Task: estimate the r²SCAN+rVV10 result for a free-standing (111) film of 8 cation layers cut from cubic (Fm-3m) HfO2 (bare, held to its symmetry) (remark: not checked against measurements; keeps its phase only while its symmetry is held; the k-mesh can miss a band edge).
Answer: electron affinity from the bulk CBM, averaged over both surfaces 2.91 eV

Q: What does LAK on r²SCAN geometries give for an O atom (bonded to 4 In; 3.95 Å from the defect) at interstitial H (charge +1; as a hydroxyl; nearest metals In at 2.6 Å, In at 2.7 Å, In at 2.8 Å, Ga at 2.9 Å and In at 3.5 Å) in In-Ga-O in the amorphous phase (In:Ga at. ratio 3:1) (remark: such values missed their lab check; a learned potential made the glass)?
A: The C_Q(¹⁷O) is -2.76 MHz.

Q: What does rev-vdW-DF2 give for the band of the wag of SiH2 bonded to two Si (one mode per cell) at the reacting site before the step H* + H* → H2(g) (with both atoms from the first of two neighbouring top atoms that aren't dimerised (SiH-H and GeH-H); each site atom also has an outer H) on hydrogen-covered 2×1 silicon (001) surface (2.4 nm² surface cell)?
A: The band position (harmonic approximation) is 629 1/cm.

Q: What does PBEsol + Boltzmann transport with electron-phonon scattering give for ε-ZrH2 (space group I4/mmm) (remark: the same calculation in r2SCAN missed its lab check on Hall coefficients for a constant mean free path)?
A: The ordinary low-field Hall coefficient RH for B ∥ a at 295 K (negative for electrons) is -5.43 ×10⁻¹⁰ m³/C, the ordinary weak-field Hall coefficient at 295 K with the field along the c axis (negative for electron-like carriers) is -12.9 ×10⁻¹⁰ m³/C, the ordinary Hall effect (OHE) coefficient averaged over orientations at 295 K (weak field, negative for electrons) is -7.90 ×10⁻¹⁰ m³/C and the μ_Hall (295 K, e-ph scattering only, from direction-averaged quantities) is 62 cm²/Vs.

Q: What does PBE0-D3(BJ)//ωB97X-D3(BJ) give for dissociative electron ionisation of isolated TaCl5(C2H4) (products: TaCl5, C2H4⁺, 2 e⁻) (remark: not checked against measurements)?
A: The thermochemical threshold at 0 K is 10.52 eV.

Q: What does r²SCAN give for magnesium oxide (space group #225) (shear plane (001), shear direction [100], remaining stresses zero)?
A: The ΔV/V0 at shear strain γ = 21% is 1.7 %, the ΔV/V0 at shear strain γ = 24.5% is 3.6 %, the ΔV/V0 at shear strain γ = 26.2% is 4.9 % and the ΔV/V0 at shear strain γ = 28% is 6.5 %.

Q: What does ωB97M-V//ωB97X-D3(BJ) give for the product complex for the gas-phase ligand-exchange reaction InF3 + AlH3 → InHF2 + AlH2F (spin singlet) (remark: not checked against measurements)?
A: The ΔH_298 with respect to the isolated reactants is -377.0 kJ/mol.

Q: What does ωB97M-V//r²SCAN+rVV10 give for SiH4 adsorbed on GaN(0001), with H on three in four of the top Ga atoms (coverage 0.95 per nm², intact) (remark: not checked against measurements; the slab has an unscreened polarization field)?
A: The E_slab+ads − E_slab − E_ads,free is -0.64 eV.